DFT results

Y2HfB6 in R-3m was studied in DFT-PBE (remark: doubtful: it includes the strain energy of another functional's geometry), where its energy of mixing ΔE_mix (reference states: YB2 and HfB2, both in space group P6/mmm) equals 31.11 meV atom⁻¹.